Computed values

TaAu (P4/mmm)
functional: DFT (r2SCAN)
N(E) within ~0.2 eV of EF: 0.609 states/eV per atom
average Fermi velocity: 6.724 10⁵ m/s
G_Hill: 80.01 GPa
VRH-averaged elastic modulus E: 213.2 GPa
single-crystal elastic constant C11: 326.4 GPa
single-crystal elastic constant C12: 133.1 GPa

Nb5C4N (R-3m)
functional: r2SCAN+SOC
N(E) within ~0.2 eV of EF: 0.372 states/eV per atom

Ta4VMn5 (P4/mmm)
functional: DFT (PBEsol)
N(E) within ~0.2 eV of EF: 0.307 states/eV per atom

TaTi2S2Se4 (P3m1)
functional: rev-vdW-DF2
N(E) within ~0.2 eV of EF: 0.422 states/eV per atom

MnFe3Al2 (Cmmm), at p = 8 GPa
functional: DFT (PBEsol)
N(E) within ~0.2 eV of EF: 0.981 states/eV per atom
spin polarization near EF: 43.55 %
largest local magnetic moment (spin contribution): 1.491 μ_B

LaNiO2 (R-3m), keeping the GdNiO2 lattice
functional: PBEsol+SOC
remark: doubtful
N(E) within ~0.2 eV of EF: 1.153 states/eV per atom

HfSe3 (Cmcm), +1% biaxial strain parallel to (010)
functional: rev-vdW-DF2
N(E) within ~0.2 eV of EF: 0.094 states/eV per atom
ΔE vs. the undeformed cell: 1.553 meV per atom
mean in-plane stress σ∥ (positive = tensile): 1.181 GPa

TiSe (P6_3/mmc)
functional: DFT (r2SCAN)
N(E) within ~0.2 eV of EF: 0.638 states/eV per atom

WRu5Al4 (P4/mmm)
functional: HSEsol
N(E) within ~0.2 eV of EF: 0.398 states/eV per atom

Nb5In3 (Cmmm), keeping the Hf5In3 lattice
functional: DFT (r2SCAN)
N(E) within ~0.2 eV of EF: 0.832 states/eV per atom

Ir7Hg (Fm-3m), keeping the Ir7In lattice
functional: DFT (PBEsol)
remark: doubtful
N(E) within ~0.2 eV of EF: 1.032 states/eV per atom

Sr2PtCu (P6_3/mmc), -1.5% biaxial strain parallel to (0001)
functional: DFT (r2SCAN)
N(E) within ~0.2 eV of EF: 0.676 states/eV per atom
ΔE vs. the undeformed cell: 4.771 meV per atom
mean in-plane stress σ∥ (positive = tensile): -1.594 GPa

Bi-IV (Cmce), under uniaxial strain of -3% in the [010] direction
functional: PBEsol+D3(BJ)
N(E) within ~0.2 eV of EF: 0.547 states/eV per atom

GaIn2B2P4N (Imm2)
functional: DFT (r2SCAN)
N(E) within ~0.2 eV of EF: 0.047 states/eV per atom

AlTa3 (Immm)
functional: DFT (PBEsol)
N(E) within ~0.2 eV of EF: 0.881 states/eV per atom
average Fermi velocity: 3.322 10⁵ m/s

TiAu (Pm-3m), keeping the WAu lattice
functional: DFT-LDA
remark: doubtful
N(E) within ~0.2 eV of EF: 1.742 states/eV per atom

MnCo (Pm-3m)
functional: DFT (PBEsol)
N(E) within ~0.2 eV of EF: 0.900 states/eV per atom
average Fermi velocity: 3.222 10⁵ m/s
spin polarization near EF: 81.13 %
largest local magnetic moment (spin contribution): 2.732 μ_B

Pd4AuCuSn2 (Pmmm), -4.5% (001) biaxial strain, out-of-plane dimension fixed
functional: hybrid DFT (HSE06)
N(E) within ~0.2 eV of EF: 0.389 states/eV per atom
ΔE vs. the undeformed cell: 79.62 meV per atom
mean in-plane stress σ∥ (positive = tensile): -19.91 GPa

InZrN2 (P4/mmm)
functional: DFT (PBEsol)
N(E) within ~0.2 eV of EF: 0.282 states/eV per atom
average Fermi velocity: 7.914 10⁵ m/s
G_Hill: 78.75 GPa
VRH-averaged elastic modulus E: 208.8 GPa
single-crystal elastic constant C11: 356.8 GPa
single-crystal elastic constant C12: 131.1 GPa

Hf2IrGe2 (P4/mbm)
functional: DFT (PBEsol)
N(E) within ~0.2 eV of EF: 0.459 states/eV per atom

Ni2SnSb (P-6m2), +0.75% biaxial strain in the (11-20) plane
functional: DFT-LDA
N(E) within ~0.2 eV of EF: 0.514 states/eV per atom
average Fermi velocity: 6.285 10⁵ m/s

Zr3Ti2VPd2 (C2)
functional: hybrid DFT (HSE06)
N(E) within ~0.2 eV of EF: 0.563 states/eV per atom

Au4Cu3Li (I4/mmm)
functional: DFT (r2SCAN)
N(E) within ~0.2 eV of EF: 0.275 states/eV per atom

alpha-Ta2C (P-3m1), -4.5% (10-10) biaxial strain, out-of-plane dimension fixed
functional: DFT-LDA
N(E) within ~0.2 eV of EF: 0.269 states/eV per atom

CrMoRu6 (P-6m2), +3% uniaxial strain along [11-20]
functional: hybrid DFT (HSE06)
remark: doubtful: the cell may not be fully relaxed
N(E) within ~0.2 eV of EF: 0.806 states/eV per atom

SnTe2 (R-3m)
functional: r2SCAN+D3(BJ)
N(E) within ~0.2 eV of EF: 0.326 states/eV per atom

Ta7Mo (I4/mmm), +0.5% biaxial strain parallel to (001)
functional: DFT (r2SCAN)
N(E) within ~0.2 eV of EF: 1.145 states/eV per atom
ΔE vs. the undeformed cell: 0.526 meV per atom
mean in-plane stress σ∥ (positive = tensile): 1.081 GPa

Rh7Ge (Pmm2)
functional: DFT (PBEsol)
N(E) within ~0.2 eV of EF: 1.260 states/eV per atom

WTi2Si2C5 (R3m)
functional: hybrid DFT (HSE06)
N(E) within ~0.2 eV of EF: 0.193 states/eV per atom

Hf2Al2C3 (C2/m), keeping the Hf2V2C3 lattice
functional: vdW-DF3-opt1
N(E) within ~0.2 eV of EF: 0.272 states/eV per atom

Au2AgCu2Sn2 (C2/m), on the lattice of Au2AgCu2Ga2
functional: hybrid DFT (HSE06)
N(E) within ~0.2 eV of EF: 0.229 states/eV per atom

Ni2Cu2Al3 (I4mm), -2.4% biaxial strain in the (001) plane
functional: hybrid DFT (HSE06)
N(E) within ~0.2 eV of EF: 0.220 states/eV per atom
ΔE vs. the undeformed cell: 6.711 meV per atom
mean in-plane stress σ∥ (positive = tensile): -4.068 GPa